First-principles data

polar orthorhombic Pca2₁ Hf0.5Zr0.5O2 with La on an Hf site paired with a vacant O site at the 180° domain wall on (010), for a complex in the +1 charge state at (0, 0, 0) and (0.25, -0.25, -0.25) of the nonpolar parent cell, one per 53 Å² of wall, 3-fold oxygen site, cation layers alternating along c, tetragonal distortion inverted, polar layers in registry, Pbca-like wall advancing as O moves through the cation plane / LDA on r2SCAN+rVV10 geometries (remark: not checked against measurements) / energy barrier for moving the defect-free domain wall over the same wall area 0.766 eV
a vacancy of O at the 180° domain wall on (11-20) in R3c LiNbO3, the Y wall, charge +2, defect at (0.25, 0.625, 0.875) of the non-polar parent's rhombohedral cell, one defect per 82 Å² of wall / r2SCAN on r2SCAN+rVV10 geometries (remark: not checked against measurements) / energy barrier for moving the defect-free domain wall over the same wall area 0.214 eV
In substituting for Li at a (11-20)-oriented 180° domain wall in R3c LiNbO3, Y-wall geometry, charge state +2, defect at (0.25, 0.25, 0.25) in the paraelectric parent's rhombohedral setting, one defect per 82 Å² of wall area / LDA on r2SCAN+rVV10 geometries (remark: not checked against measurements) / energy barrier for moving the defect-free domain wall over the same wall area 0.141 eV
Y substituting for Hf at a (011)-oriented head-to-tail 90° domain wall in ferroelectric orthorhombic Hf0.5Zr0.5O2 (Pca21), a twin that exchanges b and c, by the operation (a,c,b), cations ordered in planes that alternate along a, charge -1, defect at (0, 0, 0) of the non-polar parent's cell, one defect per 75 Å² of wall, wall moving with oxygen staying in its cation tetrahedron / r2SCAN+rVV10 (remark: not checked against measurements) / energy barrier for moving the defect-free domain wall over the same wall area 0.067 eV
Nb in place of Ti at the 180° domain wall on (100) in tetragonal PbTiO3, with a and b clamped to SrTiO3, charge +1, defect at (0.5, 0.5, 0.5) of the non-polar parent's cell, one defect per 145 Å² of wall, wall moving held flat / HSE06 on r2SCAN+rVV10 geometries (remark: not checked against measurements; may not be converged with the cell's length) / energy barrier for moving the defect-free domain wall over the same wall area 0.934 eV
Zr on the Hf sublattice at the 180° domain boundary on (100) in polar orthorhombic Hf0.5Zr0.5O2 (Pca2_1, No. 29), wall preserving the tetragonal pattern and polar-layer registry, alternating cation layers stacked along c, defect of charge 0 at (0, 0, 0) in the nonpolar parent cell, one per 51 Å² of wall, oxygen shifting only within its metal tetrahedron as the wall advances / r2SCAN on r2SCAN+rVV10 geometries (remark: not checked against measurements; depends on the cell's width) / energy barrier for moving the defect-free domain wall over the same wall area 0.292 eV
Sc on the Hf sublattice at the 180° domain boundary on (010) in polar orthorhombic HfO2 (Pca2_1, No. 29), wall without tetragonal-mode reversal or polar-layer shift, moving with O kept inside its cation tetrahedron, one q = -1 defect per 53 Å² of wall, located at (0, 0, 0) in the non-polar parent cell / PBEsol on r2SCAN+rVV10 geometries (remark: not checked against measurements) / energy barrier for moving the defect-free domain wall over the same wall area 0.234 eV
Y substituting for Hf at a (011)-oriented head-to-tail 90° domain wall in ferroelectric orthorhombic HfO2 (Pca21), twinned by (a,c,b) so that b and c swap, net defect charge -1, site (0.5, 0.5, 0) of the nonpolar prototype cell, 74 Å² of domain wall for each defect, wall propagation with oxygens staying within their cation tetrahedra / HSE06 on r2SCAN+rVV10 geometries (remark: not checked against measurements) / energy barrier for moving the defect-free domain wall over the same wall area 0.060 eV
B on the Hf sublattice at the 180° domain boundary on (010) in polar orthorhombic Hf0.5Zr0.5O2 (Pca2_1, No. 29), Pbca-like wall with tetragonal mode reversed and polar layers in registry, layered cation order along c, q = -1, defect at (0, 0, 0) in the nonpolar parent cell, one defect per 53 Å² of wall, wall motion with O passing through the cation plane / LDA on r2SCAN+rVV10 geometries (remark: not checked against measurements) / energy barrier for moving the defect-free domain wall over the same wall area 0.766 eV
Y on the Zr sublattice at the 180° domain boundary on (100) in polar orthorhombic ZrO2 (Pca2_1, No. 29), wall without tetragonal-mode reversal or polar-layer shift, moving with O kept inside its cation tetrahedron, one q = -1 defect per 51 Å² of wall, located at (0, 0, 0) in the non-polar parent cell / HSE06 on r2SCAN+rVV10 geometries (remark: not checked against measurements; depends on the cell's width) / energy barrier for moving the defect-free domain wall over the same wall area 0.210 eV
La on the Hf sublattice at the 180° domain boundary on (010) in polar orthorhombic HfO2 (Pca2_1, No. 29), opposite tetragonal-mode signs in the two domains, no polar-layer offset (locally Pbca), q = -1, defect at nonpolar parent coordinates (0, 0, 0), 106 Å² of DW per defect, DW motion with O crossing the cation plane / HSE06 on r2SCAN+rVV10 geometries (remark: not checked against measurements) / energy barrier for moving the defect-free domain wall over the same wall area 1.720 eV
polar orthorhombic Pca2₁ Hf0.5Zr0.5O2 with Al on an Hf site paired with a vacant O site at the 180° domain wall on (010), unchanged tetragonal pattern, no offset of the polar layers, alternating (001) cation layers, defect complex of charge +1 at (0, 0, 0) and (-0.25, -0.25, -0.25) in the nonpolar parent's unit cell, 3-coordinated O site, one complex per 53 Å² of domain wall, wall propagating by O shifts within the same cation tetrahedron / r2SCAN on r2SCAN+rVV10 geometries (remark: not checked against measurements) / energy barrier for moving the defect-free domain wall over the same wall area 0.158 eV
Sc on the Hf sublattice at the 180° domain boundary on (010) in polar orthorhombic Hf0.5Zr0.5O2 (Pca2_1, No. 29), Pbca-like wall with tetragonal mode reversed and polar layers in registry, layered cation order along c, q = -1, defect at (0, 0, 0) in the nonpolar parent cell, one defect per 53 Å² of wall, wall motion with O passing through the cation plane / r2SCAN+rVV10 (remark: not checked against measurements) / energy barrier for moving the defect-free domain wall over the same wall area 0.743 eV
substitutional F_O at the 180° domain boundary on (100) in tetragonal PbTiO3, coherently strained on SrTiO3, defect in the +1 charge state at (0.5, 0, 0.5) of the non-polar reference cell, areal defect density on the wall 1/65 Å⁻², flat-wall migration / LDA on r2SCAN+rVV10 geometries (remark: not checked against measurements; may not be converged with the cell's length) / energy barrier for moving the defect-free domain wall over the same wall area 0.360 eV
substitutional W_Ti at the 180° domain boundary on (100) in tetragonal BaTiO3, coherently strained on SrTiO3, defect in the +2 charge state at (0.5, 0.5, 0.5) of the non-polar reference cell, areal defect density on the wall 1/65 Å⁻², flat-wall migration / PBEsol on r2SCAN+rVV10 geometries (remark: not checked against measurements) / energy barrier for moving the defect-free domain wall over the same wall area 0.307 eV
Nb on the Hf sublattice at the 180° domain boundary on (010) in polar orthorhombic HfO2 (Pca2_1, No. 29), opposite tetragonal-mode signs in the two domains, no polar-layer offset (locally Pbca), q = +1, defect at nonpolar parent coordinates (0, 0, 0), 53 Å² of DW per defect, DW motion with O crossing the cation plane / r2SCAN on r2SCAN+rVV10 geometries (remark: not checked against measurements) / energy barrier for moving the defect-free domain wall over the same wall area 0.856 eV